DFT results

r²SCAN+rVV10 gives Rb₂YbI₄ (rubidium ytterbium iodide) (I4/mmm, tetragonal) a mean Bader effective charge QB of Rb of 0.86 e, a mean Bader effective charge QB of Yb of 1.46 e and a mean Bader effective charge QB of I of -0.80 e.
r2SCAN gives the Ag-In-Sn compound Ag₁₅InSn₄ (P4/mmm, tetragonal) a mean Bader effective charge QB of Ag of -0.10 e, a mean Bader effective charge QB of In of 0.43 e and a mean Bader effective charge QB of Sn of 0.25 e.
r2SCAN predicts that Ba₂Al₂O₅ (barium aluminum oxide) (Imma, orthorhombic) has a mean Bader effective charge QB of Ba of 1.53 e, a mean Bader effective charge QB of Al of 2.55 e and a mean Bader effective charge QB of O of -1.63 e.
r2SCAN predicts that Ag₃SF (C2/m, monoclinic) has a mean Bader effective charge QB of Ag of 0.48 e, a mean Bader effective charge QB of S of -0.68 e and a mean Bader effective charge QB of F of -0.77 e.
r2SCAN predicts that the Hf-Pt-Ag compound HfPtAg (P4/nmm, tetragonal) has a mean Bader effective charge QB of Hf of 1.85 e, a mean Bader effective charge QB of Pt of -1.29 e and a mean Bader effective charge QB of Ag of -0.55 e.
r²SCAN+U gives V2(SO4)3 (C2/c) a mean Bader effective charge QB of V of 2.08 e, a mean Bader effective charge QB of S of 4.10 e and a mean Bader effective charge QB of O of -1.37 e.
r²SCAN+rVV10 predicts that C20H32CdN4O6S2 (P-1) has a mean Bader effective charge QB of N of -1.13 e, a mean Bader effective charge QB of H of 0.09 e, a mean Bader effective charge QB of Cd of 1.27 e, a mean Bader effective charge QB of C of 0.10 e, a mean Bader effective charge QB of O of -1.41 e and a mean Bader effective charge QB of S of 3.41 e.
r2SCAN predicts that Li₂CePN (I4/mcm, tetragonal) has a mean Bader effective charge QB of Li of 0.87 e, a mean Bader effective charge QB of Ce of 1.81 e, a mean Bader effective charge QB of P of -1.84 e and a mean Bader effective charge QB of N of -1.71 e.
r2SCAN predicts that PaUSbN₂ (I4mm, tetragonal) has a mean Bader effective charge QB of Pa of 2.30 e, a mean Bader effective charge QB of U of 2.05 e, a mean Bader effective charge QB of Sb of -1.24 e and a mean Bader effective charge QB of N of -1.56 e.
r²SCAN+rVV10 gives β-As2Te3 (R-3m) a mean Bader effective charge QB of As of 0.20 e and a mean Bader effective charge QB of Te of -0.13 e.
r2SCAN predicts that CsRbAuF6 (Cm) has a mean Bader effective charge QB of Cs of 0.94 e, a mean Bader effective charge QB of Rb of 0.93 e, a mean Bader effective charge QB of Au of 1.86 e and a mean Bader effective charge QB of F of -0.62 e.
r2SCAN predicts that the Sc-Ni-Zn-Al compound ScNiZnAl (F-43m, cubic) has a mean Bader effective charge QB of Sc of 1.45 e, a mean Bader effective charge QB of Ni of -1.43 e, a mean Bader effective charge QB of Zn of -0.91 e and a mean Bader effective charge QB of Al of 0.89 e.
r2SCAN predicts that the Hf-Ti-Cu compound HfTiCu₃ (P4/nmm, tetragonal) has a mean Bader effective charge QB of Hf of 1.39 e, a mean Bader effective charge QB of Ti of 0.82 e and a mean Bader effective charge QB of Cu of -0.72 e.
r²SCAN+rVV10 predicts that C₆H₉ClCuN₂O₄ (P-1, triclinic) has a mean Bader effective charge QB of N of -1.29 e, a mean Bader effective charge QB of H of 0.34 e, a mean Bader effective charge QB of Cu of 1.15 e, a mean Bader effective charge QB of C of 0.66 e, a mean Bader effective charge QB of O of -1.24 e and a mean Bader effective charge QB of Cl of -0.63 e.
r2SCAN gives ScNi₅Si₂ (scandium nickel silicide) (Immm, orthorhombic) a mean Bader effective charge QB of Sc of 1.64 e, a mean Bader effective charge QB of Ni of -0.43 e and a mean Bader effective charge QB of Si of 0.25 e.
r²SCAN+U predicts that Co2(AsO4)(OH) (Pnnm) has a mean Bader effective charge QB of Co of 1.45 e, a mean Bader effective charge QB of H of 0.58 e, a mean Bader effective charge QB of As of 2.83 e and a mean Bader effective charge QB of O of -1.26 e.
r2SCAN predicts that KEuVO4 (Cmcm) has a mean Bader effective charge QB of K of 0.84 e, a mean Bader effective charge QB of Eu of 1.75 e, a mean Bader effective charge QB of V of 2.19 e and a mean Bader effective charge QB of O of -1.20 e.
r2SCAN gives Sc4Bi2O (I4/mmm) a mean Bader effective charge QB of Sc of 1.41 e, a mean Bader effective charge QB of Bi of -2.06 e and a mean Bader effective charge QB of O of -1.51 e.
r2SCAN predicts that Sc₆Pd₂Si (scandium palladium silicide) (P-62m, hexagonal) has a mean Bader effective charge QB of Sc of 1.33 e, a mean Bader effective charge QB of Pd of -2.53 e and a mean Bader effective charge QB of Si of -2.94 e.
r²SCAN+U+rVV10 gives Rb₂LiVBr₆ (rubidium lithium vanadium bromide) (C2/m, monoclinic) a mean Bader effective charge QB of Rb of 0.87 e, a mean Bader effective charge QB of Li of 0.90 e, a mean Bader effective charge QB of V of 1.63 e and a mean Bader effective charge QB of Br of -0.71 e.
r2SCAN gives TiPdSb (F-43m) a mean Bader effective charge QB of Ti of 1.41 e, a mean Bader effective charge QB of Pd of -1.09 e and a mean Bader effective charge QB of Sb of -0.32 e.
r2SCAN gives the Zr-Pd-Pt compound Zr₃Pd₂Pt (P2₁/m, monoclinic) a mean Bader effective charge QB of Zr of 1.67 e, a mean Bader effective charge QB of Pd of -1.50 e and a mean Bader effective charge QB of Pt of -2.00 e.
r²SCAN+U gives FeTiTaO₆ (iron titanium tantalum oxide) (P4₂nm, tetragonal) a mean Bader effective charge QB of Fe of 1.99 e, a mean Bader effective charge QB of Ti of 2.43 e, a mean Bader effective charge QB of Ta of 3.05 e and a mean Bader effective charge QB of O of -1.25 e.
r²SCAN+rVV10 gives Na3Tl3CaI8 (R-3m) a mean Bader effective charge QB of Na of 0.87 e, a mean Bader effective charge QB of Tl of 0.60 e, a mean Bader effective charge QB of Ca of 1.53 e and a mean Bader effective charge QB of I of -0.74 e.